Computed values

[HSE06] m-HfO₂, H in an interstitial position paired with a W-for-Hf substitution, net spin 2 μB at charge +1 and 1 μB at charge 0, in a metastable form at charge +1 (remark: a lower electronic state was found; the carrier changes its orbital on the way; one vibration describes it poorly; the host also self-traps holes; such barriers missed their lab check, and real ones can be far lower): classical hole-capture energy barrier from the crossing of the configuration-coordinate curves, initial charge 0 = 0.13 eV, nonradiative hole capture barrier in the Marcus approximation, charge state 0 before capture = 0.06 eV